Computed values

| compound | space group | functional | energy of formation [eV per atom] |
|---|---|---|---|
| Li5AlS4 | No. 11 | DFT (PBE) | -1.32 |